Calculated properties

## UTl3 (#221)
DFT (r2SCAN) results
electrons per atom (filled shells, U 6d): 2.6
band centre from the Fermi level (filled shells, U 6d): -2.46 eV
electrons per atom (filled shells, U 5f): 2.9
band centre from the Fermi level (filled shells, U 5f): -0.82 eV
electrons per atom (filled shells, Tl 6s): 1.3
band centre from the Fermi level (filled shells, Tl 6s): -6.33 eV